Fe₅NiGa₂ [I4/mmm, tetragonal], -2% isotropic strain within the (100) plane by DFT (PBEsol) => lowest optical phonon at the zone centre (negative if imaginary) 112.6 cm⁻¹
LuCoF₆ [R-3, rhombohedral] by DFT (PBEsol) => lowest optical phonon at the zone centre (negative if imaginary) 63.82 cm⁻¹
Ca2TeI2 [R-3m], on the lattice of Sr2TeI2 by rVV10 => lowest optical phonon at the zone centre (negative if imaginary) 41.29 cm⁻¹
ordered VSi₀.₇₅Ge₀.₂₅ [R3, rhombohedral] by DFT (PBEsol) => lowest optical phonon at the zone centre (negative if imaginary) 144.2 cm⁻¹
NaLiZrSe3 [C2/m], +1.6% biaxial strain in the (001) plane by hybrid DFT (HSE06) => lowest optical phonon at the zone centre (negative if imaginary) 44.33 cm⁻¹
Ga₂Ge₂O₇ [C2/m, monoclinic] by SevenNet-0 (machine-learned potential) => lowest optical phonon at the zone centre (negative if imaginary) -58.62 cm⁻¹
Ti₃MoRu₂ [Cmmm, orthorhombic] by DFT (PBEsol) => lowest optical phonon at the zone centre (negative if imaginary) 144.8 cm⁻¹, electron-phonon coupling constant λ 0.530, electrons' mean free path at 300 K 6.999 nm
Th3P4 [R-3m] by DFT (PBEsol) => lowest optical phonon at the zone centre (negative if imaginary) 65.22 cm⁻¹
Li₃YSc₂S₃Te₃ [P31m, trigonal], +0.8% isotropic strain within the (10-10) plane by DFT (r2SCAN) => lowest optical phonon at the zone centre (negative if imaginary) 69.26 cm⁻¹
Zn₂C [P6₃/mmc, hexagonal] by DFT (LDA) => lowest optical phonon at the zone centre (negative if imaginary) -30.49 cm⁻¹
Ta₄NiCo [I422, tetragonal], +0.5% [001] uniaxial strain by DFT (PBEsol) => lowest optical phonon at the zone centre (negative if imaginary) 71.17 cm⁻¹
ordered GaP₀.₈Sb₀.₂ [Imm2, orthorhombic] by DFT (r2SCAN) => lowest optical phonon at the zone centre (negative if imaginary) 62.52 cm⁻¹, mean lattice thermal conductivity at 300 K 32.09 W/(m K), mean lattice thermal conductivity at 300 K with a single isotope of each element 33.51 W/(m K)
LiNi₂Si [Fm-3m, cubic] by AM05 => lowest optical phonon at the zone centre (negative if imaginary) 204.3 cm⁻¹
CaPdF₆ [Fm-3m, cubic], +3% isotropic strain within the (111) plane by DFT (PBEsol) => lowest optical phonon at the zone centre (negative if imaginary) -41.66 cm⁻¹, mean electronic relative permittivity 2.354, long-wavelength refractive index (mean over directions) 1.534, birefringence (extraordinary less ordinary index) -0.014
CaY₂InC [P4/mmm, tetragonal] by SevenNet-0 (machine-learned potential) => lowest optical phonon at the zone centre (negative if imaginary) 68.39 cm⁻¹
Li2InRhO4 [P2/m] by DFT (PBEsol) => lowest optical phonon at the zone centre (negative if imaginary) -43.02 cm⁻¹
GaAl₂BP₄ [P3m1, trigonal] by hybrid DFT (HSE06) => lowest optical phonon at the zone centre (negative if imaginary) 78.97 cm⁻¹
RuCo₂Ni₂ [R-3m, rhombohedral], (0001) in-plane biaxial strain of +1.6%, no out-of-plane cell relaxation by MACE-MPA-0 (machine-learned potential) => lowest optical phonon at the zone centre (negative if imaginary) 77.04 cm⁻¹
TiRu₂ [Fd-3m, cubic], in the TiCo₂ lattice by HISS+SOC => lowest optical phonon at the zone centre (negative if imaginary) -168.2 cm⁻¹
Ag₂TeBr₆ [R-3, rhombohedral], in the Ag₂TeCl₆ lattice by DFT (LDA) => lowest optical phonon at the zone centre (negative if imaginary) 35.29 cm⁻¹
PtZnSi [P4/nmm, tetragonal] by DFT (PBEsol) => lowest optical phonon at the zone centre (negative if imaginary) 79.96 cm⁻¹, resistivity from phonons at 300 K (in the basal plane) 15.59 μΩ cm, resistivity from phonons at 300 K (along c) 24.56 μΩ cm, electron-phonon coupling constant λ 0.837, electrons' mean free path at 300 K 5.886 nm
Mg3PBr3 [Pm-3m] by hybrid DFT (HSE06) => lowest optical phonon at the zone centre (negative if imaginary) 63.25 cm⁻¹
MgBeAsH [P3m1, trigonal], in the MgBePH lattice by MACE-MPA-0 (machine-learned potential) => lowest optical phonon at the zone centre (negative if imaginary) 162.3 cm⁻¹
Ga₃B₂P₃Sb₂ [R3m, rhombohedral], +0.5% isotropic strain within the (0001) plane by DFT (r2SCAN) => lowest optical phonon at the zone centre (negative if imaginary) 43.07 cm⁻¹